HSE06 hybrid DFT predicts that ZnPd(NH3)4(C2O4)2·4H2O [I222] has a computed direct band gap of 5.12 eV and a computed band-gap energy (incl. SOC) of 5.02 eV.
HSE06 hybrid DFT gives WMo2Te2Se4 [P3m1] a computed direct band gap of 0.97 eV, a computed band-gap energy (incl. SOC) of 0.78 eV and a computed lowest direct bandgap including spin-orbit interaction of 0.78 eV.
r2SCAN+rVV10 gives C8H11FN6O7 [Cc] a computed direct band gap of 2.60 eV.
HSE06 hybrid DFT gives Cs6H4S [Cmcm] a computed direct band gap of 3.35 eV and a computed band-gap energy (incl. SOC) of 3.35 eV.